Simulation summary

crystal, space group, system, theory, remark, result
SrTi2GeO6, P4/mmm, at 4 GPa, PBEsol, doubtful, hole mass (harmonic mean over directions) 1.254 m_e
ordered Mg0.375Zn0.625O, "Imm2, No. 44", -0.75% biaxial strain in the (010) plane, PBE, -, "hole mass (harmonic mean over directions) 0.883 m_e; energy relative to the unstrained cell 1.007 meV/atom; mean in-plane stress, positive in tension -1.530 GPa"
WMoO6, P4mm, -, rSCAN, doubtful, hole mass (harmonic mean over directions) 1.608 m_e
ordered CdI1.5Cl0.5, "R-3m, No. 166", "+1.6% biaxial strain in the (0001) plane, other dimensions held", r2SCAN+D3(BJ), doubtful, hole mass (harmonic mean over directions) 0.721 m_e
indium gallium oxide InGaO3, "C2/m, No. 12", on the lattice of InAlO3, PBEsol, doubtful, hole mass (harmonic mean over directions) 2.381 m_e
VCoSi, F-43m, -, PBE, -, hole mass (harmonic mean over directions) 0.712 m_e
ordered W0.5Mo0.5O2, "P-6m2, No. 187", -, r2SCAN+D3(BJ)-ATM, -, hole mass (harmonic mean over directions) 0.529 m_e
C2HfSi, "P63mc, No. 186", -, PBE, -, hole mass (harmonic mean over directions) 0.417 m_e